Computed values

CuCsS (Cmcm, orthorhombic), -1.2% [010] uniaxial strain | r2SCAN | longest distance from S to its first shell of neighbours 2.143 Å | mean transverse strain 0.438 %
AlZnScO₄ (R3m, rhombohedral) | PBEsol (remark: doubtful) | hole mass (harmonic mean over directions) 1.766 m_e
TiHf₂Se₃Te₃ (P3m1, trigonal), +4.5% [112̄0] uniaxial strain | r2SCAN+D3(BJ) | lowest optical phonon at the zone centre (negative if imaginary) 16.93 cm⁻¹
Ba₄Se₂BrCl₃ (Cm, monoclinic) | r2SCAN | volume 35.2 Å³/atom